Crystal & Space group & Case & Method & Remark & Result \\
\hline
TiW$_3$N$_4$ & Imm2 & (100) slab, 4.3 Å thick layer & HSE12s & - & work function Φ 4.14 eV \\
TiIn$_3$ & I4/mmm & (100) slab, 6.2 Å thick layer & r2SCAN+SOC & - & surface energy σ 1.08 J/m2 \\
Mg$_2$Cd$_3$ZnSe$_6$ & Cm & neutral magnesium-site vacancy ($\mathrm{V_{Mg}}$) (site 1 of 2), supercell of 36 atoms & DFT-r2SCAN & - & average outward displacement of the defect's nearest neighbors -0.055 Å; greatest distance moved by any host atom 0.129 Å \\
AuCoS$_2$ & R$\bar{3}$m & manganese-for-cobalt substitution ($\mathrm{Mn_{Co}}$), site fraction 1/7 & vdW-DF & doubtful: the moment doesn't fit the electron count, so bands are partly filled on this k-mesh & net μ$_{spin}$ per cell 3.556 μB; largest on-site spin moment 3.334 μB \\
Ba$_3$NbFe$_2$O$_9$ & P$\bar{3}$m1 & - & CHGNet 0.3.0 (machine-learned potential) & - & single-crystal elastic constant C44 44.96 GPa; Hill-averaged Poisson ratio 0.314 \\
CaGa2B2O7 & R-3c & - & SCAN & doubtful: it includes the strain energy of another functional's geometry & formation enthalpy -2.58 eV per atom \\
ZrPd$_6$Au$_2$ & C2/m & - & SevenNet-0 (machine-learned potential) & without LO-TO splitting & ω$_{max}$(Γ) 154 cm^-1 \\
Y$_4$Pd$_3$Cu & Pmm2 & neutral palladium self-interstitial ($\mathrm{Pd_{i}}$), 32-site supercell, all Δμ = 0 relative to the elemental phases & PET-MAD-S 1.6 (machine-learned potential) & - & ΔE$_f$ -0.33 eV \\
Mg$_2$Pb$_3$Se$_3$S$_2$ & Imm2 & - & DFT-HSE06 & - & median optical transition energy 3.923 eV \\
Cs$_2$Li$_3$Br$_5$ & C2/m & selenium-for-bromine substitution ($\mathrm{Se_{Br}}$) (4-fold site), site fraction 1/15 & CAM-B3LYP & doubtful & calculated max. energy gap near E$_F$ 5.071 eV \\
PdAuIn$_2$ & P$\bar{3}$m1 & - & OFR2 & - & mean density of states in a window of roughly ±0.2 eV centred on E$_F$ 0.420 states/eV per atom; mean magnitude of the group velocity on the Fermi surface 9.108 10⁵ m/s \\
NaRaIrH$_6$ & F$\bar{4}$3m & - & PET-MAD-S 1.6 (machine-learned potential) & without LO-TO splitting & ω$_{max}$(Γ) 1983 cm^-1 \\
UCrO4 & P21/c & - & DFT-r2SCAN & - & largest on-site spin moment 2.808 μB \\
In$_3$B$_2$PAs$_4$ & Imm2 & - & HISS & doubtful & calculated minimum direct band gap 0.631 eV \\
HfV$_8$W$_3$ & P3m1 & - & TM & - & mean density of states in a window of roughly ±0.4 eV centred on E$_F$ 0.704 states/eV per atom \\
Ba$_4$CuAgAu$_2$O$_8$ & I4/mmm & - & PBEsol+DMFT & doubtful: the cells may be in different spin or electronic states, so their differences needn't come from the stated change & largest paramagnetic-state d-shell local moment at long times 0.095 μB; highest instantaneous on-site magnetic moment of the d electrons 0.792 μB \\
SrZnRhSn2 & P4/nmm & (100) surface, 4.6 Å film & DFT-PBEsol & - & surface energy σ 0.76 J/m2 \\
Co$_2$NiAl & I$\bar{4}$m2 & (100) slab, 5.4 Å thick layer & DFT-HSE06 & - & calculated band-gap energy 0.00 eV \\
Ba$_2$LaTaO$_6$ & R$\bar{3}$ & hafnium-for-barium substitution ($\mathrm{Hf_{Ba}}$), site fraction 1/8 & RS-DDH & - & calculated max. energy gap near E$_F$ 4.085 eV; calculated energy gap between occupied and unoccupied states 1.628 eV \\
Mg$_2$ZrTiN$_4$ & P2/m & neutral zirconium-site vacancy ($\mathrm{V_{Zr}}$), 48-site supercell, all Δμ = 0 relative to the elemental phases & r2SCAN+D3(BJ) & - & ΔE$_f$ 11.39 eV \\
YBiO$_4$ & P2/c & (001) slab, 8.2 Å thick layer & r2SCAN+D3(BJ) & - & surface energy σ 1.36 J/m2 \\
CaFe$_2$SiP & I4mm & neutral silicon-site vacancy ($\mathrm{V_{Si}}$), supercell of 25 atoms & HSEsol & doubtful: the cells may be in different spin or electronic states, so their differences needn't come from the stated change & mean density of states in a window of roughly ±0.4 eV centred on E$_F$ 0.237 states/eV per atom; net μ$_{spin}$ per cell 26.1 μB \\
Ag$_6$TaNbS$_8$ & P$\bar{4}$m2 & neutral niobium-on-silver antisite ($\mathrm{Nb_{Ag}}$) (site 2 of 3), supercell of 32 atoms & DFT-HSE06 & doubtful & calculated max. energy gap near E$_F$ 1.248 eV \\
Li$_{10}$CuAgO$_8$ & C2/m & - & TASK & - & median optical transition energy 4.617 eV \\